Simulation summary

- geikielite (MgTiO3) [R-3], Sr substituting for Mg, 1 in 14: mBEEF (remark: doubtful: it includes the strain energy of another functional's geometry) substitutional energy 0.90 eV